First-principles data

Within PBEsol on HSE06 geometries, the point defect B_Hf in monoclinic HfO2 in No. 14 (charge 0, spin 1/2, about C1 symmetry, nucleus: Hf with 7 O at 2.03 to 2.23 Å, 2.23 Å from the atom with the most spin) is found to have a net spin on the atom (in its Voronoi cell) of -0.004 electrons.

The Zn_Si–Sb_Si center in Si (charge 0, spin 1/2, about Cs symmetry, nucleus: Si with 4 Si at 2.36 to 2.37 Å, 3.81 Å from the atom with the most spin, mean of 2 alike) was studied in r2SCAN on HSE06 geometries (remark: probably depends on the cell's size), where its net spin on the atom (in its Voronoi cell) equals 0.027 electrons.

Within DD-PBE0 on HSE06 geometries, a vacancy of C in 4H-SiC in P63mc (4H polytype, charge +1, spin 1/2, on the quasi-cubic site of C, about Cs symmetry, nucleus: Si with 3 C at 1.86 to 1.91 Å, 3.04 Å from the atom with the most spin) is found to have a net spin on the atom (in its Voronoi cell) of 0.131 electrons.

Within DD-PBE0 on HSE06 geometries, C on Si's site next to interstitial O in alpha-quartz SiO2 in P3221 (charge -1, spin 1/2, about C1 symmetry, nucleus: Si with 5 O at 1.64 to 1.84 Å, 1.64 Å from the atom with the most spin) (remark: this charge is never the stable one) is found to have a net spin on the atom (in its Voronoi cell) of -0.018 electrons.